Calculated properties

DFT-HSE06 predicts that Rb2Ag2MgCl6 (space group R-3m) has a calculated bandgap of 4.08 eV.
DFT-HSE06 predicts that potassium dithionate (space group No. 150) has a calculated bandgap of 7.01 eV.
DFT-r2SCAN predicts that Co6Sn6Y (space group No. 71) has a calculated bandgap of 0.00 eV.
DFT-HSE06 gives C13H8ClNO3 (space group No. 2) a calculated bandgap of 2.87 eV.